Simulation summary

* a-InGaZnO4 cooled at a rate of 3 × 10¹² K/s, O atom (neighbours Ga at 1.90 Å (which has 4 O), Zn at 1.95 Å (4 O), In at 2.18 Å (5 O), In at 2.36 Å (6 O); 2.63 Å from the defect) at an O vacancy (charge 0; the missing O was bonded to 1 In, 1 Ga and 2 Zn; nearest metals Ga at 1.5 Å, Zn at 1.5 Å, In at 2.2 Å, Zn at 2.5 Å and Zn at 3.6 Å): r2SCAN ΔSCF (remark: not checked against measurements; a learned potential made the glass) ΔE_B(O 1s) with respect to the pristine-film O average 0.40 eV